First-principles data

Cd₅S₄Se [I4/m, No. 87], uniaxial [001] strain of +2%, laterally clamped | HSE03 | theoretical E_gap 0.75 eV
Ge₅Si₂ [R3m, No. 160] | DFT (r2SCAN) | theoretical E_gap 0.64 eV